DFT results

| Crystal | Symmetry | Case | Functional | Result |
|---|---|---|---|---|
| In5P3As2 | R3m | - | GFN1-xTB (tight binding) | cell volume per atom 27.1 A^3/atom |
| Ga2Al2AsP3 | Fmm2 | +2% uniaxial strain along [010], other dimensions held | rSCAN | hole effective mass (harmonic mean over directions) 0.257 mₑ |